First-principles data

When cubic HfRuIrGa [F-43m] is calculated with r2SCAN meta-GGA, the mean Bader basin volume (Hf) is 11.5 Å³, the mean Bader basin volume (Ru) is 17.3 Å³, the mean Bader basin volume (Ir) is 20.5 Å³ and the mean Bader basin volume (Ga) is 11.8 Å³. When monoclinic ruthenium monosilicide (RuSi) [C2/m] is calculated with r2SCAN meta-GGA, the plasma frequency is 4.65 eV, the rms Fermi velocity is 4.92 ×10⁵ m/s, the resistivity times mean free path is 12.1 ×10⁻¹⁶ Ω m², the lowest plasma frequency is 4.13 eV, the highest plasma frequency is 5.34 eV and the resistivity times mean free path along best axis is 9.87 ×10⁻¹⁶ Ω m². We ran r2SCAN+rVV10 on monoclinic chromium antimony triselenide (CrSbSe$_3$) [P2$_1$/m] and found that its quadrupole coupling size (Sb) is 158 MHz and its highest NQR line (Sb) is 46.8 MHz. We ran r2SCAN meta-GGA on trigonal Ru$_2$Rh$_2$Pt [P-3m1] and found that its mean Bader charge (Ru) is 0.09 e, its mean Bader charge (Rh) is 0.00 e and its mean Bader charge (Pt) is -0.19 e. We ran r2SCAN meta-GGA on FeRu3Ga2 [P4/mmm] and found that its energy of formation is -0.23 eV per atom. When orthorhombic HoPdGa$_2$ [Cmcm] is calculated with r2SCAN meta-GGA, the mean Bader basin volume (Ho) is 16.1 Å³, the mean Bader basin volume (Pd) is 21.1 Å³ and the mean Bader basin volume (Ga) is 17.5 Å³. When tetragonal Ni$_2$CuZn [P4/mmm] is calculated with r2SCAN meta-GGA, the unscreened plasma energy of free electrons is 5.70 eV, the least unscreened plasma energy over polarisations is 5.50 eV, the lowest plasmon is 10.92 eV, the plasmonic quality −ε1/ε2 at 633 nm is 0.34, the sunlight absorbed by an opaque piece is 36 % and the daylight through a 10 nm film is 26 %. When monoclinic Ga$_8$O$_5$(BO$_4$)(BO$_3$)$_3$ [Cm] is calculated with r2SCAN meta-GGA, the volume is 11.3 Å³ per atom. When Nb2Ru5GaB2 [P4/mbm] is calculated with r2SCAN meta-GGA (remark: metallic, and in good metals electrons carry most of the heat), the bulk over shear modulus is 1.90, the longitudinal sound speed is 6.82 km/s, the transverse sound speed is 3.79 km/s, the mean sound speed is 4.22 km/s, the Debye temperature is 538 K and the minimum lattice thermal conductivity is 1.5 W/(m K). We ran r2SCAN meta-GGA on orthorhombic La$_2$NiN [Cmcm] and found that its resistivity times mean free path along worst axis is 77.4 ×10⁻¹⁶ Ω m². We ran r2SCAN meta-GGA on hexagonal Y$_3$Mg$_3$CuAuGa [P-6] and found that its states at the Fermi level per eV per atom of its element (Y 4d) is 1.07, its states at the Fermi level per eV per atom of its element (Cu 3d) is 0.052, its states at the Fermi level per eV per atom of its element (Au 5d) is 0.050, its states at the Fermi level per eV per atom of its element (Ga 4s) is 0.020 and its states at the Fermi level per eV per atom of its element (Ga 4p) is 0.53. We ran r2SCAN meta-GGA on hexagonal NdMn$_6$Ge$_6$ [P6/mmm] and found that its net moment without 4f moments is 0.00 μB per formula unit. We ran r2SCAN+U on BaTmFe4O7 [P21] and found that its electron density of states mass is 13 m_e, its effective density of conduction states at 300 K is 1.2e+21 per cm³, its distance to the next conduction band of its spin is 0.00 eV, its distance to the conduction bottom of the other spin is 0.16 eV, its hole mass is 33 m_e and its hole density of states mass is 14 m_e. We ran r2SCAN meta-GGA on BaPdO2 [Cmcm] and found that its nearest neighbours (Pd–O) is 2.04 Å and its nearest neighbours (Ba–O) is 2.69 Å. We ran r2SCAN meta-GGA on monoclinic Ba$_2$AuGe [P2$_1$/m] and found that its wavelength (dip in reflectance) is 390 nm and its reflectance (dip in reflectance) is 28 %. When YGeSbO5 [Pbca] is calculated with r2SCAN meta-GGA, the field gradient Vzz (Y) is -2.93 ×10²¹ V/m², the field gradient's asymmetry (Y) is 0.80, the field gradient Vzz (Ge) is -3.40 ×10²¹ V/m², the field gradient's asymmetry (Ge) is 0.60, the quadrupole coupling size (Ge) is 16.1 MHz and the highest NQR line (Ge) is 2.61 MHz. We ran r2SCAN meta-GGA on hexagonal Eu$_2$Au$_3$In$_4$ [P-62m] and found that its nearest neighbours (Au–In) is 2.68 Å and its nearest neighbours (Eu–Au) is 3.07 Å. When monoclinic AgVOF$_4$ [P2$_1$/c] is calculated with r2SCAN meta-GGA, the electrons per atom (filled shells, F 2p) is 5.5 and the band centre from the valence band top (filled shells, F 2p) is -3.99 eV. We ran r2SCAN meta-GGA on tetragonal ordered Hf$_3$In$_{0.5}$Al$_{0.5}$ [P4/mmm] and found that its resistivity times mean free path along worst axis is 17.9 ×10⁻¹⁶ Ω m². We ran r2SCAN meta-GGA on cubic Ag$_3$CuSe$_2$ [I4$_1$32] and found that its gap slope with pressure is -2.3 meV/GPa, its theoretical gap slope with log volume is 0.11 eV, its theoretical least direct gap slope with log volume is 0.11 eV and its hydrostatic bulk modulus is 49.3 GPa. When monoclinic Cs$_2$Ga$_2$O(BO$_3$)$_2$ [P2$_1$/c] is calculated with r2SCAN meta-GGA, the electrons per atom (filled shells, B 2p) is 1.1, the band centre from the valence band top (filled shells, B 2p) is -4.07 eV, the electrons per atom (filled shells, O 2p) is 5.0 and the band centre from the valence band top (filled shells, O 2p) is -2.22 eV. When tetragonal C$_{16}$H$_{40}$Br$_6$Mg$_4$O$_5$ [I-4] is calculated with r2SCAN+rVV10, the mean electron mass is 0.90 electron masses. When triclinic C$_{16}$H$_{14}$ClNO$_4$ [P-1] is calculated with r2SCAN+rVV10, the mean electron mass is 7.70 electron masses. We ran r2SCAN meta-GGA on tetragonal SrCu$_4$As$_3$ [P4/mmm] and found that its interband ε2 (0.5 eV) is 26, its interband ε2 (0.75 eV) is 16, its interband ε2 (1 eV) is 18, its interband ε2 (1.25 eV) is 15, its interband ε2 (1.5 eV) is 9.8 and its interband ε2 (2 eV) is 11.